With r2SCAN+rVV10//rev-vdW-DF2, we obtain for the reaction NiCp(NO)(g) + 11 O3(g) → Ni(s) + 5 CO2(g) + 3/2 H2(g) + NO(g) + 11 O2(g) + H2O(g) (remark: this method missed its lab check, putting depositions too far uphill) a reaction energy (electronic) of -41.49 eV, a reaction free energy at 200 °C with each gas at 1 bar of -46.59 eV, a reaction free energy at 300 °C with each gas at 1 bar of -47.64 eV and a reaction free energy at 400 °C with each gas at 1 bar of -48.67 eV.
Calculations on the net reaction WCl$_{6}$(gas) + 3 HCHO(gas) → W(solid) + 3 CO(gas) + 6 HCl(gas) with r2SCAN+rVV10//rev-vdW-DF2 (remark: this method missed its lab check, putting depositions too far uphill) yield a reaction energy (electronic) of 2.53 eV, a reaction free energy at 200 °C with each gas at 1 bar of -1.34 eV, a reaction free energy at 300 °C with each gas at 1 bar of -2.04 eV and a reaction free energy at 400 °C with each gas at 1 bar of -2.74 eV.